DFT results

Within r²SCAN, a Cl-for-Se substitution (Cl_{Se}) in a sheet of SnSe2 (tin diselenide) (substituted fraction x = 1/24) is found to have a workfunction of 5.1 eV.
orthorhombic AuRbCsP(010) [Ama2] (11.4 Å thick) was studied in HLE16, where its workfunction equals 2.1 eV.